When CuGd3O6 (space group P-1) is calculated with HSE06, on the structure from r²SCAN, the electronic permittivity in HSE06 is 4.71. When Ti2CdO5 (space group Cmcm) is calculated with HSE06, on the structure from r²SCAN+rVV10, the electronic permittivity in HSE06 is 4.64. We ran HSE06, on the structure from r²SCAN on ScCuBa2O4 (space group P4/mmm) and found that its electronic permittivity in HSE06 is 4.06. We ran HSE06, on the structure from r²SCAN+rVV10 on AgAlTe2 (space group I-42d) and found that its electronic permittivity in HSE06 is 7.19. When chalcopyrite lithium gallium telluride is calculated with HSE06, on the structure from r²SCAN, the electronic permittivity in HSE06 is 6.39. When GaFeBi2O6 (space group P1) is calculated with HSE06, on the structure from r²SCAN+U, the electronic permittivity in HSE06 is 5.14. When wolframite-type scandium tantalate is calculated with HSE06, on the structure from r²SCAN, the electronic permittivity in HSE06 is 4.32. We ran HSE06, on the structure from r²SCAN+rVV10 on digallium pentatelluride (space group I4/m) and found that its electronic permittivity in HSE06 is 12.59. When BaY2Se4O12 (space group P-1) is calculated with HSE06, on the structure from r²SCANh, the electronic permittivity in HSE06 is 2.91. When cesium tetrachloromanganate(II) (space group I4/mmm) is calculated with HSE06, on the structure from r²SCAN+U+rVV10, the electronic permittivity in HSE06 is 2.75.